DFT results

Cl at an Al site of the [001] Σ5 (310) symmetric tilt grain boundary in θ-CuAl₂, substituting for Al 0.3 Å from the boundary plane, one solute atom per 0.91 nm² by r²SCAN (remark: not checked against measurements; the solute relaxes over 1 Å off that site) -> segregation energy from a substitutional site in bulk CuAl2 (negative if bound) -0.62 eV